First-principles data

Within PET-OMat-S (machine-learned potential), indium gold zirconium telluride (InAuZrTe3) (Cmcm, no. 63) is found to have a Voigt–Reuss–Hill shear modulus of 10.58 GPa, an isotropic Young's modulus in the Voigt–Reuss–Hill (VRH) scheme of 28.06 GPa, a ν_VRH of 0.326, a polycrystalline longitudinal sound velocity of 2.331 km/s, an aggregate shear-wave velocity VS of 1.183 km/s and an elastic-constant Debye temperature TD of 128.8 K.
Within EAM (force field), intermetallic Co4NiAg3 (Cmmm, no. 65) is found to have a Voigt–Reuss–Hill shear modulus of 46.15 GPa, an isotropic Young's modulus in the Voigt–Reuss–Hill (VRH) scheme of 125.6 GPa, a frequency of the highest optical mode at Γ in the computed cell of 246.3 cm⁻¹, a ν_VRH of 0.361, a polycrystalline longitudinal sound velocity of 4.744 km/s and an aggregate shear-wave velocity VS of 2.215 km/s.
Within PET-OMAD-S (machine-learned potential), intermetallic CuRu5Pt2Zn2 (C2, no. 5) is found to have a Voigt–Reuss–Hill shear modulus of 96.71 GPa, an isotropic Young's modulus in the Voigt–Reuss–Hill (VRH) scheme of 256.4 GPa, a frequency of the highest optical mode at Γ in the computed cell of 245.4 cm⁻¹, a ν_VRH of 0.326, a polycrystalline longitudinal sound velocity of 5.279 km/s and an aggregate shear-wave velocity VS of 2.685 km/s.
Cd3ZnHg2S2Se4 (P1, no. 1) was studied in Stillinger-Weber (force field), where its Voigt–Reuss–Hill shear modulus equals 28.86 GPa, its isotropic Young's modulus in the Voigt–Reuss–Hill (VRH) scheme equals 74.38 GPa, its frequency of the highest optical mode at Γ in the computed cell equals 400.4 cm⁻¹, its ΔE_mix vs. Cm HgZn2SSe2 and Cm HgCd2SSe2 equals 4.739 meV atom⁻¹, its ν_VRH equals 0.289 and its polycrystalline longitudinal sound velocity equals 3.924 km/s.
Within PET-OMAD-S (machine-learned potential), intermetallic Ti4TaRu3Cu2 (R3m, no. 160) is found to have a Voigt–Reuss–Hill shear modulus of 38.30 GPa, an isotropic Young's modulus in the Voigt–Reuss–Hill (VRH) scheme of 107.3 GPa, a C11 of 252.1 GPa, a C12 of 152.5 GPa, a C13 of 134.5 GPa and a C33 of 270.1 GPa.
Al4GaIn3N2P6 (Cm, no. 8) was studied in MACE-MPA-0 (machine-learned potential), where its Voigt–Reuss–Hill shear modulus equals 34.37 GPa, its isotropic Young's modulus in the Voigt–Reuss–Hill (VRH) scheme equals 90.38 GPa, its frequency of the highest optical mode at Γ in the computed cell equals 525.0 cm⁻¹, its ΔE_mix vs. P3m1 In2Al2NP3 and P3m1 Ga2Al2NP3 equals 22.52 meV atom⁻¹, its ν_VRH equals 0.315 and its Vickers hardness (empirical model) equals 5.190 GPa.
Within PET-OMat-S (machine-learned potential), SnGeC3Si7 (Cm) is found to have a Voigt–Reuss–Hill shear modulus of 57.64 GPa, an isotropic Young's modulus in the Voigt–Reuss–Hill (VRH) scheme of 146.6 GPa, a frequency of the highest optical mode at Γ in the computed cell of 717.9 cm⁻¹, a ΔE_mix vs. Cm SnGe4Si7 and Cm SnC4Si7 of 10.12 meV atom⁻¹, a ν_VRH of 0.271 and a polycrystalline longitudinal sound velocity of 6.970 km/s.
Within DFT-HSE06, LaYO3 (C2/m) is found to have a Voigt–Reuss–Hill shear modulus of 45.72 GPa, an isotropic Young's modulus in the Voigt–Reuss–Hill (VRH) scheme of 122.8 GPa, a ΔE_mix vs. P-3m1 La2O3 and P-3m1 Y2O3 of 27.06 meV atom⁻¹, a ν_VRH of 0.343, a polycrystalline longitudinal sound velocity of 5.594 km/s and an aggregate shear-wave velocity VS of 2.735 km/s.